{"formula": "KScTe2", "sg": "R-3m, rhombohedral", "case": "keeping the RbScTe2 lattice", "xc": "r²SCAN", "elastic stiffness constant C33 [GPa]": 46.23, "elastic stiffness constant C44 [GPa]": 15.65, "Poisson's ratio from the Hill-averaged bulk and shear moduli": 0.220, "v_L (polycrystal) [km s⁻¹]": 3.485, "polycrystalline transverse sound velocity [km s⁻¹]": 2.087, "elastic Debye temperature θ_D [K]": 211.4}
{"formula": "GeSe (germanium selenide)", "sg": "P6_3/mmc, hexagonal", "case": "at p = 2 GPa", "xc": "LDA", "DOS within ~0.2 eV of E_F [states/eV per atom]": 0.196, "average band velocity magnitude at E_F [10⁵ m/s]": 7.593, "enthalpy relative to the rock-salt phase [meV/atom]": 85.86}
{"formula": "C12H12N2S2", "sg": "P-1, triclinic", "case": "at p = 3 GPa", "xc": "HSE06+D3", "calculated band gap [eV]": 3.16}
{"formula": "K3AgH4", "sg": "Imm2, orthorhombic", "xc": "GGA-PBEsol", "calculated lowest direct bandgap [eV]": 2.174}
{"formula": "TaNbCo4", "sg": "P-3m1, trigonal", "xc": "rSCAN", "DOS within ~0.4 eV of E_F [states/eV per atom]": 1.205, "spin polarisation near the Fermi level [%]": -17.99, "largest on-site spin moment [μ_B]": 1.720}
{"formula": "ScZrNO2", "sg": "Imma", "xc": "SCAN", "average electron effective mass [mₑ]": 0.37}
{"formula": "TaRuCoGa", "sg": "P4/nmm, tetragonal", "xc": "HSE", "calculated band gap [eV]": 0.00}
{"formula": "WAlO4", "sg": "Cmmm", "case": "+1.5% biaxial strain in the (001) plane", "experiment": "unstrained WAlO4 (C2/m): density = 7.69 g/cm³ (single crystal)", "xc": "r²SCAN", "unit cell dimension a [Å]": 6.428, "b-axis length [Å]": 6.735, "lattice constant c [Å]": 2.802, "density ρ [g cm⁻³]": 7.525, "nearest-neighbor distance averaged over all atoms [Å]": 1.915, "distance from tungsten to the closest atom in its first coordination shell [Å]": 1.926}
{"formula": "Al4NP2As", "sg": "Pm, monoclinic", "case": "keeping the Ga4NP2As lattice", "xc": "GFN1-xTB (tight binding)", "bulk modulus [GPa]": 52}
{"formula": "Fe2AgIn3", "sg": "P4/mmm, tetragonal", "xc": "HSE", "remark": "doubtful: it relaxed to a cell whose proportions differ from the given one's by over 8%", "net magnetic moment μ [μB/atom]": 0.88}
{"formula": "C4Br4S3", "sg": "P-1", "xc": "LDA", "remark": "doubtful: it includes the strain energy of another functional's geometry", "formation enthalpy [eV/atom]": 0.08}
{"formula": "Ba3Al2Ge2", "sg": "Immm, orthorhombic", "xc": "OFR2", "average volume per atom [Å^3/atom]": 31.0}
{"formula": "α-La2WO6", "case": "-0.75% isotropic strain within the (001) plane", "xc": "r²SCAN", "lowest q = 0 optical phonon frequency ν_opt (minus sign if imaginary) [cm^-1]": 41.18, "mean electronic dielectric constant ε_∞": 4.324, "orientationally averaged refractive index in the long-wavelength limit": 2.079}
{"formula": "Ti3TaMn4", "sg": "Fmmm, orthorhombic", "xc": "r²SCAN", "DOS within ~0.4 eV of E_F [states/eV per atom]": 1.087, "ΔE relative to the Pmmm configuration [meV/atom]": -4.372}
{"formula": "BaAsO3", "sg": "Fm-3m, cubic", "xc": "HSE", "formation enthalpy [eV/atom]": -1.90}
{"formula": "Nb5CN4", "sg": "R-3m, rhombohedral", "case": "at p = 15 GPa", "xc": "LDA", "DOS within ~0.2 eV of E_F [states/eV per atom]": 0.409}
{"formula": "TiSnPtS6", "sg": "R3, rhombohedral", "case": "-1% isotropic strain within the (0001) plane", "xc": "r²SCAN+D3(BJ)", "average electron effective mass [mₑ]": 1.25}
{"formula": "Nb2MoS2Se4", "sg": "P3m1, trigonal", "case": "+1.2% uniaxial strain parallel to [11-20]", "xc": "rev-vdW-DF2", "average transverse strain [%]": -0.277}
{"formula": "Pd5AuBi4", "sg": "Immm, orthorhombic", "xc": "MACE-MPA-0 (machine-learned potential)", "average volume per atom [Å^3/atom]": 21.7}
{"formula": "C6H5FN2", "sg": "P-1, triclinic", "xc": "rVV10", "remark": "doubtful", "average electron effective mass [mₑ]": 5.23}
{"formula": "Rh2Co3PtAl2", "sg": "Pmmm, orthorhombic", "xc": "HSE", "average volume per atom [Å^3/atom]": 13.4}
{"formula": "C20H12N4S4", "sg": "C2/c, monoclinic", "case": "at p = 3 GPa", "xc": "rVV10", "calculated band gap [eV]": 1.15}
{"formula": "Ca4Ag3Ge", "sg": "R-3m, rhombohedral", "case": "-1.6% uniaxial strain parallel to [11-20]", "xc": "GGA-PBEsol", "calculated band gap [eV]": 0.00}
{"formula": "Nb2MoPt", "sg": "P4/mmm, tetragonal", "xc": "GGA-PBEsol", "formation enthalpy [eV/atom]": -0.31}
{"formula": "Pd4NiCuGa2", "sg": "P4/mmm, tetragonal", "xc": "PET-OMat-S (machine-learned potential)", "lowest q = 0 optical phonon frequency ν_opt (minus sign if imaginary) [cm^-1]": 10.63}
{"formula": "Co2WSi3", "sg": "P-4m2, tetragonal", "case": "+1.6% biaxial strain parallel to (001), zero out-of-plane strain", "xc": "PET-OMat-S (machine-learned potential)", "strain energy per atom [meV/atom]": 9.100, "mean biaxial stress (tension positive) [GPa]": 6.359}
{"formula": "FrLiHgS2", "sg": "I-4m2, tetragonal", "xc": "PET-MAD-S 1.6 (machine-learned potential)", "formation enthalpy [eV/atom]": -1.02}
{"formula": "PtNiF2", "sg": "R-3m", "case": "+1.2% biaxial strain in the (0001) plane", "xc": "LDA", "net magnetic moment μ [μB/atom]": 0.50}
{"formula": "C10H24As2O4", "sg": "C2/m", "xc": "HSE06+D3(BJ)", "calculated band gap [eV]": 4.52}
{"formula": "MgCdZn2O4", "sg": "R3m, rhombohedral", "case": "-2% uniaxial strain parallel to [0001]", "xc": "GGA-PBEsol", "average volume per atom [Å^3/atom]": 12.7}
{"formula": "Cd3ZnS2Te2", "sg": "R3m", "case": "-0.5% biaxial strain in the (0001) plane", "xc": "PET-MAD-S 1.6 (machine-learned potential)", "strain energy per atom [meV/atom]": 0.391, "mean biaxial stress (tension positive) [GPa]": -0.445}
{"formula": "C2H6N10O2", "sg": "P-1, triclinic", "case": "at p = 4 GPa", "xc": "r²SCAN+D3(BJ)", "lowest q = 0 optical phonon frequency ν_opt (minus sign if imaginary) [cm^-1]": 68.63}